Simulation summary

formula	case	method	remark	initial-state C 1s binding energy shift due to the defect, for a single atom 0.0 Å from the defect centre [eV]	average initial-state Si 2p BE shift due to the defect for the 2 atoms in the lower-valued of 2 groups 1.8 Å from its center [eV]	change in Si 2p binding energy on introducing the defect (initial-state model, single atom, higher in value of 2 kinds of site 1.8 Å from the defect centre) [eV]	initial-state O 1s binding energy shift due to the defect, for a single atom 3.0 Å from the defect centre [eV]	average initial-state C 1s BE shift due to the defect for the 2 atoms in the lower-valued of 2 groups 3.0 Å from its center [eV]	change in C 1s binding energy on introducing the defect (initial-state model, single atom, higher in value of 2 kinds of site 3.0 Å from the defect centre) [eV]
nitrided SiO<sub>2</sub> on the (0001) and (000-1) faces of 4H-SiC	C dangling bond (backed by three Si) (charge -1; 0.9 Å into the 4H-SiC from the interface at the C face (000-1) of 4H-SiC; nearest its centre are C at 0.0 Å, Si at 1.8 Å and Si at 1.8 Å) in a stack	PBEsol on HSE06 geometries	atoms' shifts narrowly missed their lab check; one small model of the interface	-1.67	-0.83	-0.76	-0.72	-0.56	-0.52